DFT results

## GePN$_3$ (P2$_1$)
DFT-HSE06 results
calculated least direct gap: 5.57 eV

## HgCdO$_2$ (R$\bar{3}$m)
DFT-HSE06 results
calculated least direct gap: 2.02 eV
density: 8.61 g/cm³
energy above competing phases: -26 meV/atom

## Cs$_2$RbSbCl$_6$ (Fm$\bar{3}$m)
DFT-HSE06 results
calculated least direct gap: 4.16 eV
calculated band gap with spin-orbit coupling: 3.98 eV

## olivine MgNiSiO$_4$
r2SCAN+U+rVV10 results
calculated least direct gap: 4.49 eV

## Cu$_8$AuGa$_7$O$_{16}$ (P1)
DFT-HSE06 results
calculated least direct gap: 0.69 eV

## BaSrLuBiO$_6$ (Pc)
DFT-HSE06 results
calculated least direct gap: 3.64 eV
calculated band gap with spin-orbit coupling: 3.44 eV

## Zn$_2$SnGeN$_4$ (Pmn2$_1$)
DFT-HSE06 results
calculated least direct gap: 1.98 eV
calculated band gap with spin-orbit coupling: 1.98 eV
density: 6.36 g/cm³
energy above competing phases: 25 meV/atom

## hexagonal InGaO3 (P63/mmc)
DFT-HSE06 results
calculated least direct gap: 3.49 eV
calculated band gap with spin-orbit coupling: 3.26 eV
measured: InGaO3 (β-Ga2O3 type, C2/m): band gap 3.3 eV (approximate)

## Y$_4$Ga$_2$O$_9$ (P2$_1$/c)
DFT-HSE06 results
calculated least direct gap: 5.33 eV

## Cs$_2$CrH$_5$ (P4/mmm)
DFT-HSE06 results
calculated least direct gap: 3.58 eV

## Ba$_3$SbBO$_3$ (P6$_3$/mmc)
DFT-HSE06 results
calculated least direct gap: 2.44 eV

## monoclinic CoAs$_2$
DFT-HSE06 results
calculated least direct gap: 0.39 eV
measured: band gap 0.35 eV (thermal gap, approximate)